Calculated properties

Within RPBE on rescaled r2SCAN geometries, an isolated [100] nanowire with a diameter of 0.94 nm, made of zirconium trialuminide (Al3Zr) in #139 (D023, Al12Zr4 per 16-atom repeat, 300 K, conduction along the wire) (remark: not checked against measurements; its moments gain little, and may vanish with more k-points) is found to have a ballistic conductance (Fermi level shifted by -0.2 eV) of 4.50 G₀, a ballistic conductance (Fermi level shifted by -0.1 eV) of 3.89 G₀, a ballistic conductance (Fermi level shifted by +0.1 eV) of 6.09 G₀ and a ballistic conductance (Fermi level shifted by +0.2 eV) of 4.62 G₀.
Within RPBE on rescaled r2SCAN geometries, an isolated [001] nanowire with a diameter of 0.41 nm, made of hafnium disilicide (HfSi2) in #63 (longitudinal transport at 300 K, one 3-atom HfSi2 unit per period) (remark: not checked against measurements; functionals differ widely on its moments; another spin state competes) is found to have a ballistic conductance of 2.17 G₀, a ballistic conductance per cross-sectional area of 1.23 ×10¹⁵ S/m², a ratio to the bulk's ballistic conductance per area of 2.88, a ratio to the bulk's conductivity (at the same constant relaxation time) of 1.87 and a share of the ballistic conductance in the majority spin channel of 54 %.
An isolated [100] nanowire with a diameter of 0.44 nm, made of tantalum(IV) carbide (TaC) in #225 (longitudinal transport at 300 K, one 6-atom Ta3C3 unit per period) was studied in PBEsol + non-self-consistent spin-orbit coupling on rescaled r2SCAN geometries (remark: not checked against measurements; very sensitive to the Fermi level), where its ballistic conductance equals 1.16 G₀, its ballistic conductance per cross-sectional area equals 0.607 ×10¹⁵ S/m², its ratio to the bulk's ballistic conductance per area equals 0.640 and its ratio to the bulk's conductivity (at the same constant relaxation time) equals 0.516.